DFT results

Q: What does PBEsol give for a (10-10)-oriented slab of Ag3In (about 8 Å thick)?
A: The cell parameter a is 3.009 Å, the unit-cell parameter b is 9.253 Å, the ⟨d_NN⟩ is 2.828 Å and the vertical distance between the top and bottom atoms is 6.035 Å.

Q: What does PBEsol give for Mn2PtNi5 [P4/mmm, no. 123]?
A: The cell parameter a is 5.071 Å and the c is 3.571 Å.

Q: What does PBE give for CoPtNi2Si4 [P21/m, no. 11]?
A: The cell parameter a is 5.242 Å, the unit-cell parameter b is 3.381 Å, the c is 11.66 Å, the ρ is 7.776 g/cm3, the ⟨d_NN⟩ is 2.315 Å and the ∠(a, c) of the conventional cell is 90.20 °.

Q: What does r2SCAN give for NiAg [P-6m2, no. 187]?
A: The cell parameter a is 2.703 Å, the c is 4.407 Å, the ρ is 9.915 g/cm3, the ⟨d_NN⟩ is 2.700 Å and the shortest interatomic distance is 2.700 Å.

Q: What does PBE give for Pt-site Ag (next to 2 Li and 10 Pt) in LiPt7 [Fm-3m, no. 225] (1 in 28)?
A: The cell parameter a is 7.860 Å, the average bond length at the dopant site (12 nearest neighbors) is 2.798 Å and the ΔV_atom/V_atom is 0.444 %.

Q: What does PBEsol give for NiAs-type PtSn [P63/mmc, no. 194]?
A: The cell parameter a is 4.117 Å, the c is 5.444 Å, the ρ is 13.04 g/cm3, the ⟨d_NN⟩ is 2.731 Å and the shortest interatomic distance is 2.722 Å.
Experiment gives it a = 4.111, c = 5.446 Å (niggliite) and a density of 13.18 g/cm³ (niggliite, nickeline group).

Task: estimate the rev-vdW-DF2 result for Sn-site Bi (site 2 of 5) in PbSn5O6 [P4mm, no. 99] (10% Bi).
Answer: cell parameter a 3.868 Å, c 14.35 Å, average bond length at the dopant site (4 nearest neighbors) 2.243 Å and ΔV_atom/V_atom -2.650 %

Task: estimate the LDA result for Mg2STe [P3m1].
Answer: cell parameter a 4.240 Å and c 6.880 Å

Q: What does PBE give for Cl-site Se in RbCl [R-3m, no. 166] (under +1% of biaxial strain in the (111) plane, 1 in 16)?
A: The cell parameter a is 5.713 Å, the c is 6.922 Å, the average bond length at the dopant site (8 nearest neighbors) is 3.551 Å and the ΔV_atom/V_atom is 0.946 %.

Task: estimate the PBE result for Ga3Al5As8 [P3m1, no. 156].
Answer: cell parameter a 4.054 Å and c 26.67 Å

Q: What does rev-vdW-DF2 give for SnBiSbTe4 [R3m]?
A: The cell parameter a is 4.407 Å, the c is 41.67 Å, the ρ is 6.822 g/cm3, the ⟨d_NN⟩ is 3.102 Å and the average interlayer distance d is 13.89 Å.

Task: estimate the PBEsol result for Si-site Ga (site 1 of 3) in 6H-SiC (1 in 24).
Answer: cell parameter a 3.084 Å, c 15.19 Å and ΔV_atom/V_atom 0.757 %

Q: What does PBE give for In substituting for Ge in GeSi5N8 [R-3m] (1 in 4)?
A: The cell parameter a is 5.588 Å, the c is 13.78 Å, the average bond length at the dopant site (6 nearest neighbors) is 2.124 Å and the ΔV_atom/V_atom is 1.623 %.

Q: What does PBE give for La2PbSnO6 [R-3, no. 148]?
A: The cell parameter a is 6.223 Å and the c is 14.83 Å.

Q: What does PBEsol give for a freestanding sheet of Ge2S3Se?
A: The cell parameter a is 3.439 Å, the unit-cell parameter b is 5.948 Å and the vertical distance between the top and bottom atoms is 2.927 Å.

Task: estimate the PBEsol result for Sn-site Sb in SnSi4C5 [Cm, no. 8] (1 in 5).
Answer: cell parameter a 10.52 Å, unit-cell parameter b 3.163 Å, c 7.778 Å, average bond length at the dopant site (4 nearest neighbors) 2.102 Å and ΔV_atom/V_atom -0.119 %

Task: estimate the PBE result for Ge substituting for Al (site 3 of 4) in TiTaAl4 [Amm2] (1 in 24).
Answer: cell parameter a 3.990 Å, unit-cell parameter b 3.922 Å, c 12.31 Å, average bond length at the dopant site (12 nearest neighbors) 2.862 Å and ΔV_atom/V_atom -0.024 %

Q: What does PBEsol give for Cd-site In (site 2 of 3) in CdZnTe2 [P3m1, no. 156] (8.33% In)?
A: The cell parameter a is 4.434 Å, the c is 22.01 Å, the average bond length at the dopant site (4 nearest neighbors) is 2.855 Å and the ΔV_atom/V_atom is 0.791 %.

Q: What does PBE give for L12 PdCu3?
A: The cell parameter a is 3.720 Å, the ρ is 9.582 g/cm3, the ⟨d_NN⟩ is 2.630 Å and the mean bond length at the Pd site for 12-fold coordination is 2.630 Å.
In the lab, PdCu3 (Pm-3m) shows a = 3.65 Å (L1_2).

Task: estimate the PBE result for Sn2CGe [P3m1, no. 156].
Answer: cell parameter a 3.941 Å and c 6.717 Å

Task: estimate the PBEsol result for Zn2SSe [Pmn21, no. 31].
Answer: cell parameter a 3.876 Å, unit-cell parameter b 6.725 Å and c 6.364 Å

Task: estimate the PBE result for Ti-site Mo in C54 TiSi2 (1 in 12).
Answer: cell parameter a 4.794 Å, unit-cell parameter b 8.248 Å, c 8.552 Å, average bond length at the dopant site (10 nearest neighbors) 2.681 Å and ΔV_atom/V_atom -0.498 %

Q: What does PBE give for Hf3CN2 [P-3m1]?
A: The cell parameter a is 3.238 Å, the c is 7.913 Å, the ρ is 13.30 g/cm3, the ⟨d_NN⟩ is 2.269 Å and the shortest interatomic distance is 2.263 Å.

Q: What does r2SCAN give for Ta substituting for Ti in TiSi [Cmmm] (1 in 16)?
A: The cell parameter a is 3.618 Å, the unit-cell parameter b is 4.224 Å, the c is 3.798 Å, the average bond length at the dopant site (12 nearest neighbors) is 2.770 Å and the ΔV_atom/V_atom is 0.589 %.

Q: What does r2SCAN give for GeSiO4 [I-4, no. 82]?
A: The cell parameter a is 4.968 Å and the c is 7.455 Å.

Q: What does PBEsol give for InGa3P4 [R3m, no. 160]?
A: The cell parameter a is 3.920 Å and the c is 38.53 Å.

Task: estimate the PBEsol result for Al-site Sn (next to 3 As and 1 P) in Al2PAs [R3m, no. 160] (1 in 14).
Answer: cell parameter a 3.951 Å, c 19.46 Å, average bond length at the dopant site (4 nearest neighbors) 2.572 Å and ΔV_atom/V_atom 0.999 %

Q: What does PBE give for Pd-site Sb in K2PdBr4 [P4/mmm, no. 123] (12.5% Sb)?
A: The cell parameter a is 7.604 Å, the c is 4.377 Å, the average bond length at the dopant site (4 nearest neighbors) is 2.759 Å and the ΔV_atom/V_atom is 0.440 %.

Task: estimate the PBEsol result for Mo-site Cr (site 1 of 3) in Mo3Ru6Co [P3m1, no. 156] (16.7% Cr).
Answer: cell parameter a 2.700 Å, c 21.42 Å, average bond length at the dopant site (12 nearest neighbors) 2.665 Å and ΔV_atom/V_atom -1.335 %

Q: What does PBE+D3(BJ) give for S-site Bi in 2H-MoS2 [P63/mmc, no. 194] (under +3.6% of biaxial strain in the (0001) plane, 1 in 16)?
A: The cell parameter a is 3.261 Å, the c is 12.18 Å, the average bond length at the dopant site (3 nearest neighbors) is 2.857 Å and the ΔV_atom/V_atom is 2.180 %.

Task: estimate the LDA result for Al5P4As [R3m, no. 160].
Answer: cell parameter a 3.878 Å and c 47.46 Å

Task: estimate the PBE result for ReCoP [Pnma, no. 62].
Answer: cell parameter a 5.626 Å, unit-cell parameter b 3.794 Å, c 6.709 Å, ρ 12.81 g/cm3, ⟨d_NN⟩ 2.221 Å and shortest interatomic distance 2.163 Å